{"formula": "amorphous InGaZnO4 quenched at 3 K/ps", "case": "O atom (bonded to 3 In; to 2 In and 1 Ga without the defect; 3.30 Å from the defect) at interstitial H (charge -1; as H on metal; nearest metals Zn at 1.6 Å, Ga at 1.7 Å, Zn at 3.0 Å, Ga at 3.2 Å and In at 3.3 Å)", "xc": "r²SCAN", "remark": "such values missed their lab check; a learned potential made the glass; usually not the lowest form at this charge", "¹⁷O quadrupole coupling constant (C_Q) [MHz]": 3.24, "quadrupolar asymmetry parameter ηQ": 0.24}
{"formula": "an extra Ni atom in amorphous MgAl2O4", "case": "charge 0, mean over cells' lowest sites", "xc": "HSE06 on r²SCAN geometries", "remark": "not checked against measurements; a learned potential made the glass; an electronic state is unsure", "insertion energy relative to an isolated Ni atom [eV]": -1.24}